Simulation summary

formula	symmetry	case	method	atomic volume [A^3/atom]
Co$_{4}$GeTi	No. 187	under an applied pressure of 20 GPa	SevenNet-l3i5 (machine-learned potential)	10.8
NiCoAl	No. 216	(001) biaxial strain, ε = -2.25%	DFT-PBE	13.6
ZrSiGe	No. 22	-	DFT-PBEsol	16.9
ScAlN$_{2}$	No. 166	-	SCAN	9.8
Ti$_{3}$NiSi$_{4}$	No. 6	[001] axis strained uniaxially by -0.75%	MACE-MPA-0 (machine-learned potential)	14.0
TaNb	No. 129	(001) biaxial strain, ε = -3%	DFT-PBE	17.7
MgCu$_{2}$VO$_{4}$	No. 187	(0001) biaxial strain, ε = -0.5%	PET-OMAD-S (machine-learned potential)	11.0
AlB$_{7}$P$_{8}$	No. 25	-	r2SCAN+D3(BJ)	17.1